{"compound": "amorphous SiO2 with a free OH density of 1.4 nm⁻²", "system": "etch step (*O)SiF3 + H2O(g) → *OH + SiF3(OH)(g) (H2O breaking the last Si-O back bond; once the site has reacted with 2 HF), initial coordination shell of the reacting Si: 3 F at 1.56, 1.57 and 1.58 Å plus 1 O at 1.59 Å, scissile bond 1.59 Å, supercell area 1.45 nm²", "method": "r²SCAN+rVV10", "remark": "one patch of a glass that a learned potential made; one site of one small amorphous model; the surface is metastable, as it has a lower form; charges from the smooth valence density", "q_Bader(reacting Si) at the TS [e]": 3.28, "q_Bader(reacting H) at the TS [e]": 0.66}